## chalcopyrite magnesium silicon arsenide
r²SCAN results
elastic modulus C44: 47.84 GPa
ν_VRH: 0.289
polycrystalline longitudinal sound velocity: 5.530 km/s
polycrystalline shear wave velocity: 3.013 km/s
θD^el: 350.0 K

## CaAuO2 (C2/m, no. 12)
PET-OMAD-S (machine-learned potential) results
volume: 13.8 A^3/atom

## tetragonal PdO (P42/mmc), +1% uniaxial strain along [001]
DFT-LDA results
strain energy per atom: 0.697 meV/atom
stress along the uniaxial loading direction (positive for tension): 1.982 GPa

## V3Te (Pm-3m, no. 221)
optB88-vdW results
remark: doubtful: it includes the strain energy of another functional's geometry
formation energy per atom: 0.20 eV per atom

## Ca5Se4Te (I4/m, no. 87)
MN15-L results
computed minimum direct band gap: 2.831 eV

## CeZrPd2Sb2 (C2/m, no. 12), -3% [11-20] uniaxial strain
SevenNet-l3i5 (machine-learned potential) results
highest Gamma-point phonon wavenumber of the calculated cell: 182.5 1/cm
strain energy per atom: 5.936 meV/atom
stress along the uniaxial loading direction (positive for tension): -2.779 GPa

## Rh8PdPt (P4/m, no. 83)
MACE-MPA-0 (machine-learned potential) results
remark: without LO-TO splitting
highest phonon wavenumber at q = 0 (without LO–TO splitting): 199 1/cm

## TlTaF6 (R-3m, no. 166)
SevenNet-l3i5 (machine-learned potential) results
elastic modulus C44: 3.19 GPa
ν_VRH: 0.360
polycrystalline longitudinal sound velocity: 2.013 km/s
polycrystalline shear wave velocity: 0.941 km/s
θD^el: 118.4 K

## SrRhZnAl2 (I4mm, no. 107)
HSEsol results
N(E) within ~0.2 eV of EF: 0.467 states/eV per atom

## AgZnSn (F-43m, no. 216)
GGA-PBEsol results
volume: 20.9 A^3/atom

## Rb2Na2MgZn3As4 (Fmm2, no. 42)
PBE0-1/3 results
computed electronic band gap: 1.94 eV

## Sc4Mo4Sn3Ge (I4mm), on the lattice of Sc4Nb4Sn3Ge
GGA-PBEsol results
lowest q = 0 optical phonon frequency ν_opt (minus sign if imaginary): -79.46 1/cm

## BaLaPd2P2 (P-3m1, no. 164)
GGA-PBEsol results
N(E) within ~0.2 eV of EF: 0.262 states/eV per atom

## EuCo2P2 (I4/mmm)
HSE results
volume: 15.1 A^3/atom

## InGa3P3As (R3m, no. 160)
GGA-PBEsol results
formation energy per atom: -0.30 eV per atom

## Lu2PdAg (P4/mmm, no. 123), +1.5% [110] uniaxial strain
HSE results
computed electronic band gap: 0.00 eV

## K5AgO2Po (P4/mmm)
optB88-vdW results
formation energy per atom: -1.15 eV per atom

## Ca3AlO (Pm-3m, no. 221), +1% [110] uniaxial strain
HSE results
remark: doubtful: the k-mesh, or the interpolation on it, may be too coarse
strain energy per atom: 0.754 meV/atom
stress along the uniaxial loading direction (positive for tension): 1.048 GPa

## yttrium orthoniobate (YNbO4) (P21/c, no. 14)
GGA-PBEsol results
bulk modulus B0: 180 GPa

## Sn2Pt2S6TeSe (Cm)
DFT-LDA results
remark: doubtful: it includes the strain energy of another functional's geometry
mixing energy relative to SnPtS3Se and SnPtS3Te in the P3m1 structure: -0.676 meV/atom

## Al5P2As2Bi (R3m, no. 160), (0001) in-plane biaxial strain of -0.5%
GFN1-xTB (tight binding) results
volume: 24.0 A^3/atom

## Cd3Hg2S4Te (Imm2, no. 44), (100) in-plane biaxial strain of +3%
PET-MAD-S 1.6 (machine-learned potential) results
remark: without LO-TO splitting
highest phonon wavenumber at q = 0 (without LO–TO splitting): 258 1/cm

## Zr3MoPt2 (P4/mmm, no. 123)
HSE results
N(E) within ~0.2 eV of EF: 0.631 states/eV per atom

## MgNbRuNi (F-43m)
HSE results
computed electronic band gap: 0.00 eV